Task: estimate the revPBE+SOC result for a (001) film of ZrNi (about 8 Å thick, with Pt for the outermost Ni).
Answer: N(E) within ~0.2 eV of E_F 0.894 states/eV per atom

Task: estimate the optB88-vdW result for RuNi3 in Pmmn.
Answer: N(E) within ~0.2 eV of E_F 1.814 states/eV per atom

Task: estimate the LDA result for a (101) thin film of AgO (about 8 Å thick).
Answer: N(E) within ~0.2 eV of E_F 0.571 states/eV per atom

Task: estimate the PBEsol result for a (100) thin film of AsLaMn (about 8 Å thick (on the ordered crystal's own axes)).
Answer: N(E) within ~0.2 eV of E_F 0.900 states/eV per atom, spin polarisation of the electronic states near the Fermi level -15.65 % and maximum site-projected spin moment 1.798 Bohr magnetons

Q: What does PBEsol give for a (11-20)-oriented surface of AgHg2InY4 in R-3m (5.2 Å film) (remark: doubtful)?
A: The N(E) within ~0.2 eV of E_F is 1.268 states/eV per atom.

Task: estimate the PBE+D3(BJ) result for a (100)-oriented surface of AlNaSi in P4/nmm (12.3 Å film).
Answer: N(E) within ~0.2 eV of E_F 0.079 states/eV per atom

Q: What does r²SCAN give for a (110)-oriented surface of NbO4V in I41md (7.0 Å film)?
A: The N(E) within ~0.2 eV of E_F is 0.271 states/eV per atom, the spin polarisation of the electronic states near the Fermi level is 88.85 % and the maximum site-projected spin moment is 1.132 Bohr magnetons.

Q: What does PBE give for a (001)-oriented surface of Ge2NiRu in P21 (4.7 Å film) (remark: doubtful)?
A: The N(E) within ~0.2 eV of E_F is 0.456 states/eV per atom.